Calculations on NaFeNbS3 (P21/m) with HSE06 yield a theoretical E_g of 0.8 eV.

Calculations on Ca2Cu3ZnAs4 (P-4m2, #115) with r2SCAN yield a Cu–As nearest-neighbor distance of 2.37 Å, a Zn–As nearest-neighbor distance of 2.55 Å and a Ca–Cu nearest-neighbor distance of 3.20 Å.

With r2SCAN, we obtain for Mo2Mn3Si (R-3m, #166) an elastic stiffness constant C11 of 324 GPa, an elastic stiffness constant C12 of 89.4 GPa, an elastic stiffness constant C13 of 82.8 GPa, an elastic stiffness constant C33 of 383 GPa, an elastic stiffness constant C44 of 128 GPa and an elastic stiffness constant C14 of 4.8 GPa.

With r2SCAN, we obtain for PbTh(AsO4)2 (C2/m) a Bader partial charge averaged over Pb sites of 1.56 e, a Bader partial charge averaged over Th sites of 2.90 e, a Bader partial charge averaged over As sites of 2.83 e and a Bader partial charge averaged over O sites of -1.26 e.

With r2SCAN, we obtain for HfGa4Al (P21/m) a real part of the dielectric function at 633 nm of -5.6 and an absorptive part ε_2 of the complex permittivity for 633 nm light of 42.

With r2SCAN, we obtain for Sc4AsPS2 (P2/m, #10) an electronic DOS at the Fermi energy of 0.38 per eV per atom.

With r2SCAN, we obtain for D88 Mo5Si3 a reflectance at 450 nm of 52 %, a reflectance at 550 nm of 53 %, a reflectance at 633 nm of 52 % and a reflectance at 650 nm of 53 %.

Calculations on Zr2Ru4Ga3 (C2/m, #12) with r2SCAN (remark: metallic, and in good metals electrons carry most of the heat) yield a bulk modulus divided by modulus of rigidity of 3.30, a longitudinal elastic wave velocity (v_l) of 5.28 km s⁻¹, a shear-wave speed c_s of 2.45 km s⁻¹, a Debye-averaged speed of sound of 2.76 km s⁻¹, a Θ_D of 330 K and a theoretical minimum κ_L of 0.91 W/(m·K).